Simulation summary

At the HSE06-D3(BJ) on r2SCAN+rVV10 geometries level, an antiparallel bilayer of GaSe-type AlS in AbbA AccA stacking (atomic planes listed from the bottom, A/B/C for anions and a/b/c for cations) (remark: not checked against measurements; sensitive to the layer spacing, which this method didn't relax) shows a ΔE relative to AbbA BaaB stacking of 77.52 meV per unit cell. At the r2SCAN+rVV10 level, a bilayer of GaSe-type GaInSe2 (Se-Ga-In-Se from the bottom) on GaSe-type GaInSe2 (Se-In-Ga-Se from the bottom) with its upper layer shifted 7/12 of the cell's long diagonal from AbbA AccA stacking (sites lettered from the bottom, anions in capitals, AbbA BaaB is at 1/3) (remark: not checked against measurements) shows a ΔE relative to AbbA BaaB stacking of 8.74 meV per unit cell and a van der Waals gap (distance between facing atomic planes) of 3.286 Å. At the optB86b-vdW level, a bilayer of GaSe-type GaInTe2 (Te-In-Ga-Te from the bottom) on GaSe-type GaInTe2 (Te-Ga-In-Te from the bottom) in AbbA AccA stacking (sites lettered from the bottom, anions in capitals) (remark: not checked against measurements; sensitive to the choice of valence shells) shows a ΔE relative to AbbA BaaB stacking of 95.76 meV per unit cell and a van der Waals gap (distance between facing atomic planes) of 4.084 Å. According to DFT (LDA), a bilayer of GaSe-type In2SeTe (Te-In-In-Se from the bottom) on GaSe-type In2SeTe (Se-In-In-Te from the bottom) midway between AbbA BaaB and AbbA CbbC stacking (atomic planes listed from the bottom, A/B/C for anions and a/b/c for cations) (remark: not checked against measurements) has a ΔE relative to AbbA BaaB stacking of 28.04 meV per unit cell and a van der Waals gap (distance between facing atomic planes) of 3.316 Å. According to r2SCAN+rVV10, a bilayer of GaSe-type Ga2SSe (Se-Ga-Ga-S from the bottom) on GaSe with its upper layer shifted 1/6 of the cell's long diagonal from AbbA AccA stacking (sites lettered from the bottom, anions in capitals, strained to a common lattice, AbbA BaaB is at 1/3) (remark: not checked against measurements) has a ΔE relative to AbbA BaaB stacking of 39.61 meV per unit cell, a van der Waals gap (distance between facing atomic planes) of 3.671 Å and a potential step (top vacuum minus bottom vacuum) of -222.1 mV. At the HSE06-D3(BJ) on r2SCAN+rVV10 geometries level, a bilayer of GaSe-type Ga2SSe (S-Ga-Ga-Se from the bottom) in AbbA CbbC stacking (atomic planes listed from the bottom, A/B/C for anions and a/b/c for cations) (remark: not checked against measurements; sensitive to the layer spacing, which this method didn't relax) shows a ΔE relative to AbbA BaaB stacking of -1.47 meV per unit cell.